The (11-20) surface plane of AgCu4Al3 (P3m1, trigonal) (d_slab = 5.5 Å) was studied in HSE06 (remark: doubtful: it includes the strain energy of another functional's geometry), where its surface energy per unit area equals 1.10 J m⁻².

Within PBEsol, the (100) surface plane of Cu2HfS3 (P2_1/m, monoclinic) (d_slab = 6.0 Å) is found to have a surface energy per unit area of 0.33 J m⁻².

The (100) surface plane of PdAu2In (I-4m2, tetragonal) (d_slab = 10.3 Å) was studied in OFR2 (remark: doubtful: it includes the strain energy of another functional's geometry), where its surface energy per unit area equals 1.14 J m⁻².

Within PET-MAD-S 1.6 (machine-learned potential), the (100) surface plane of MgIn2Ga2 (P4/mbm, tetragonal) (d_slab = 10.8 Å) is found to have a surface energy per unit area of 0.56 J m⁻².

The (110) surface plane of Ca2ZnO3 (Cmc2_1, orthorhombic) (d_slab = 11.2 Å) was studied in r2SCAN+D3(BJ) (remark: doubtful: the cells may differ in a second way, such as a distortion that only some of them made, so their differences needn't come from the stated change), where its surface energy per unit area equals 1.54 J m⁻².

Within r2SCAN+D3(BJ)-ATM, the (10-10) surface plane of ScZrIn (P6_3/mmc, hexagonal) (d_slab = 8.6 Å) is found to have a surface energy per unit area of 1.61 J m⁻².

The (001) surface plane of MgB2C2 (Pnnm, orthorhombic) (d_slab = 9.7 Å) was studied in HSE06, where its surface energy per unit area equals 2.68 J m⁻².

Within HSEsol, the (010) surface plane of Sc2Ag2SnS6 (C2/m, monoclinic) (d_slab = 5.6 Å) (remark: doubtful: it includes the strain energy of another functional's geometry) is found to have a surface energy per unit area of 0.96 J m⁻².

The (010) surface plane of Ga5P2AsSb2 (Imm2, orthorhombic) (d_slab = 8.1 Å) was studied in r2SCAN, where its surface energy per unit area equals 0.64 J m⁻².

Within EAM (force field), the (110) surface of Ni7Cu3 (C2/m) (10.1 Å film) is found to have a surface energy per unit area of 1.93 J m⁻².

Within r2SCAN+rVV10, the (010) surface of Nb2CoSi2 (C2/m) (3.7 Å film) is found to have a surface energy per unit area of 2.92 J m⁻².

The (110) surface plane of Fe4Co3PtNi2 (P4mm, tetragonal) (d_slab = 4.0 Å) was studied in EAM (force field), where its surface energy per unit area equals 1.93 J m⁻².

Within rev-vdW-DF2, the (110) surface plane of CrFe2Al (P4/mmm, tetragonal) (d_slab = 7.8 Å) (remark: doubtful: it includes the strain energy of another functional's geometry) is found to have a surface energy per unit area of 2.69 J m⁻².

Within HSE06, the (100) surface plane of ScGe2 (Cmcm, orthorhombic) (d_slab = 3.9 Å) (remark: doubtful: it includes the strain energy of another functional's geometry) is found to have a surface energy per unit area of 1.42 J m⁻².

Within SCAN+rVV10, the (010) surface plane of RuBiSb (P2_1/c, monoclinic) (d_slab = 10.2 Å) (remark: doubtful: it includes the strain energy of another functional's geometry) is found to have a surface energy per unit area of 1.27 J m⁻².

The (110) surface plane of wolframite-type MgMoO4 (d_slab = 3.6 Å) was studied in PBEsol, where its surface energy per unit area equals 0.61 J m⁻².